Computed values

Within r2SCAN+rVV10, amorphous Hf58Si30Sr12 oxynitride with 43% N (remark: a learned potential made the glass) is found to have a ρ of 7.277 g/cc, an elastic modulus of 126 GPa, an average cation coordination of 5.41, a mean bond length ⟨d⟩ of 2.112 angstrom and an energy of formation ΔE_f of -2.58 eV atom⁻¹.
amorphous Sn58Ga25In17 oxide was studied in DFT (r2SCAN) (remark: a learned potential made the glass), where its dielectric constant κ (static) equals 13.8.
Within r2SCAN+D3, a-Te₀.₄₅₂Ge₀.₃₁Sb₀.₁₇S₀.₀₆₈ (remark: a learned potential made the glass) is found to have a per-atom formation energy of 0.0116 eV atom⁻¹.
Within DFT (r2SCAN), a-As₀.₃₉Te₀.₃₇Sb₀.₁₆Ge₀.₀₈ (remark: a learned potential made the glass) is found to have a dielectric constant κ (static) of 38.1.
a-Si₀.₆₃P₀.₂₁Zn₀.₀₉La₀.₀₇Ox was studied in r2SCAN with HSE06's shift (remark: a learned potential made the glass), where its refractive index n at λ = 633 nm equals 1.539.
a-La₀.₈₈Nb₀.₁₂Ox was studied in r2SCAN+rVV10 (remark: a learned potential made the glass), where its ρ equals 6.088 g/cc, its elastic modulus equals 77.6 GPa, its average cation coordination equals 6.46, its mean bond length ⟨d⟩ equals 2.412 angstrom and its energy of formation ΔE_f equals -3.59 eV atom⁻¹.
Within r2SCAN with HSE06's shift, a-HfSiZrOx (Hf:Si:Zr = 65:18:17) (remark: a learned potential made the glass) is found to have a theoretical Tauc band gap of 5.49 eV and a refractive index n at λ = 633 nm of 2.018.
Co₀.₆₁Ta₀.₁₉Nb₀.₁₄Cr₀.₀₆ metallic glass was studied in DFT (r2SCAN) (remark: a learned potential made the glass), where its ρ equals 10.89 g/cc, its average coordination number Z equals 12.4, its mean bond length ⟨d⟩ equals 2.669 angstrom and its energy of formation ΔE_f equals 0.0678 eV atom⁻¹.
Within r2SCAN with HSE06's shift, a-B₀.₆₃Si₀.₂Mg₀.₁₇Ox (remark: a learned potential made the glass) is found to have a theoretical Tauc band gap of 7.24 eV and a refractive index n at λ = 633 nm of 1.501.
amorphous tin zinc indium oxide (Sn₀.₈Zn₀.₁₄In₀.₀₆O₁.₈₃) was studied in r2SCAN with HSE06's shift (remark: a learned potential made the glass), where its refractive index n at λ = 633 nm equals 2.112.
amorphous hafnium zirconium oxynitride (Hf₀.₆₅Zr₀.₃₅ON₀.₆₆₇) was studied in r2SCAN with HSE06's shift (remark: a learned potential made the glass), where its theoretical Tauc band gap equals 3.23 eV and its refractive index n at λ = 633 nm equals 2.461.
Within r2SCAN+rVV10, a-GeTiHfTeOx (Ge:Ti:Hf:Te = 72:12:10:6) (remark: a learned potential made the glass) is found to have a ρ of 4.414 g/cc, an elastic modulus of 58.8 GPa, an average cation coordination of 4.37, a mean bond length ⟨d⟩ of 1.821 angstrom and an energy of formation ΔE_f of -2.06 eV atom⁻¹.
Within r2SCAN+rVV10, amorphous Sb51S36Se13 (remark: a learned potential made the glass) is found to have a ρ of 4.790 g/cc, an elastic modulus of 22.2 GPa, an average coordination number Z of 2.61, a mean bond length ⟨d⟩ of 2.621 angstrom and an energy of formation ΔE_f of -0.131 eV atom⁻¹.
Within r2SCAN+rVV10, amorphous H50Si50 at 2.073 g/cm³ (remark: a learned potential made the glass) is found to have an elastic modulus of 75.5 GPa, an average coordination number Z of 4.01, a mean bond length ⟨d⟩ of 2.304 angstrom, an energy of formation ΔE_f of 0.214 eV atom⁻¹ and a pressure of 8.0 GPa.
a-Ge₀.₄₂Se₀.₃As₀.₂₈ was studied in r2SCAN with HSE06's shift (remark: a learned potential made the glass; this method failed a lab check: Tauc gap, between like materials), where its theoretical Tauc band gap equals 0.758 eV.
Within hybrid DFT (HSE06), a-Se₀.₈₅Si₀.₁₅ (remark: a learned potential made the glass) is found to have a theoretical E_gap (excl. tail states) of 2.47 eV.
Within r2SCAN+rVV10, amorphous Hf55Zr31Al14 oxynitride with 28% N (remark: a learned potential made the glass) is found to have a ρ of 7.757 g/cc, an elastic modulus of 157 GPa, an average cation coordination of 5.85, a mean bond length ⟨d⟩ of 2.099 angstrom and an energy of formation ΔE_f of -3.04 eV atom⁻¹.
Within r2SCAN with HSE06's shift, a-Nb₀.₈₃Ti₀.₁₇Ox (remark: a learned potential made the glass) is found to have a theoretical Tauc band gap of 4.04 eV.
Within DFT (r2SCAN), a-As₀.₃₆S₀.₃₆Ge₀.₂₈ (remark: a learned potential made the glass) is found to have a dielectric constant κ (static) of 12.2.
Within r2SCAN+rVV10, amorphous Si40B39Zn21 oxide (remark: a learned potential made the glass) is found to have a ρ of 2.665 g/cc, an elastic modulus of 54.0 GPa, an average cation coordination of 3.67, a mean bond length ⟨d⟩ of 1.622 angstrom and an energy of formation ΔE_f of -2.56 eV atom⁻¹.
Within DFT (r2SCAN), a-Te₀.₅₁Si₀.₃₉Sb₀.₁ (remark: a learned potential made the glass) is found to have a dielectric constant κ (static) of 12.6.
a-Si₃C (density 2.141 g/cm³) was studied in r2SCAN+rVV10 (remark: a learned potential made the glass), where its elastic modulus equals 107 GPa, its mean bond length ⟨d⟩ equals 2.159 angstrom, its energy of formation ΔE_f equals 0.342 eV atom⁻¹ and its pressure equals -4.9 GPa.
Within r2SCAN+rVV10, amorphous Si79Al11Zn10 oxide (remark: a learned potential made the glass) is found to have a ρ of 2.483 g/cc, an elastic modulus of 65.8 GPa, an average cation coordination of 4.00, a mean bond length ⟨d⟩ of 1.671 angstrom and an energy of formation ΔE_f of -2.87 eV atom⁻¹.
Within r2SCAN with HSE06's shift, a-Ta₀.₄₄Al₀.₃₆Hf₀.₁₃Si₀.₀₇Ox (remark: a learned potential made the glass) is found to have a theoretical Tauc band gap of 5.05 eV and a refractive index n at λ = 633 nm of 1.899.
Within DFT (r2SCAN), a-Sc₀.₂₉Hf₀.₂₇La₀.₂₇Al₀.₁₇Ox (remark: a learned potential made the glass) is found to have a dielectric constant κ (static) of 20.8.
Within a learned potential, a-Te₀.₅₃Ge₀.₂₇Si₀.₂ is found to have a ρ of 4.692 g/cc, an atomic number density ρ_0 of 30.43 atoms/nm³ and a MCN of 2.967.
amorphous Ge30Sb28S33Te9 was studied in DFT (r2SCAN) (remark: a learned potential made the glass), where its dielectric constant κ (static) equals 25.3.
Within DFT (r2SCAN), a-Hf₀.₈₂Si₀.₁₃Y₀.₀₅Ox (remark: a learned potential made the glass) is found to have a dielectric constant κ (static) of 17.5.
Within r2SCAN+rVV10, a-In₀.₅₁Si₀.₂₆Sn₀.₂₃Ox (remark: a learned potential made the glass) is found to have a ρ of 5.634 g/cc, an elastic modulus of 100 GPa, an average cation coordination of 5.25, a mean bond length ⟨d⟩ of 2.031 angstrom and an energy of formation ΔE_f of -2.09 eV atom⁻¹.
a-Ta₀.₇₄Si₀.₁₅Zr₀.₁₁Ox was studied in DFT (r2SCAN) (remark: a learned potential made the glass), where its dielectric constant κ (static) equals 15.2.
Within r2SCAN+rVV10, a-S₀.₅₈Sb₀.₂₃Ge₀.₁₄As₀.₀₅ (remark: a learned potential made the glass) is found to have a ρ of 3.626 g/cc, an elastic modulus of 17.4 GPa, an average coordination number Z of 2.59, a mean bond length ⟨d⟩ of 2.394 angstrom and an energy of formation ΔE_f of -0.206 eV atom⁻¹.
Within DFT (r2SCAN), amorphous Si38H35N27 at 2.098 g/cm³ (remark: a learned potential made the glass) is found to have a dielectric constant κ (static) of 6.99.